DFT results

| Formula | Space group | Case | Functional | Result |
|---|---|---|---|---|
| Cs₂Te₄O₉ (cesium tetratellurite) | No. 1 | - | r2SCAN | density 5.03 g/cm³; energy above competing phases 52 meV/atom; cohesive energy 3.68 eV/atom |
| BaPdGe₃ | No. 107 | - | r2SCAN | width of the hyperbolic range of photon energy 0.00 eV; chroma C* 3; lightness L* 76; redness a* 1; yellowness b* -3; least plasma energy over polarisations 3.89 eV |
| NaZnP | F-43m | - | r2SCAN | net magnetic moment 0.00 μB per atom |
| NaLuSe2 | R-3m | - | r2SCAN+rVV10 | density 6.12 g/cm³; energy above competing phases -156 meV/atom; cohesive energy 4.71 eV/atom |
| rock-salt indium monophosphide | No. 225 | - | linear response in PBEsol | electron-phonon coupling λ 0.84 |
| Os₂GaP | No. 4 | spin polarisation off | r2SCAN | formation energy -0.13 eV per atom |
| Sc₃CdN | No. 221 | - | PBE | volume 17.9 Å³ per atom |
| Na₂SrSbH | No. 131 | - | r2SCAN+rVV10, averaged at 300 K | mean hole mass 0.41 mₑ |